## HfTiSi (P-62m)
DFT (PBEsol) results
theoretical E_gap: 0.00 eV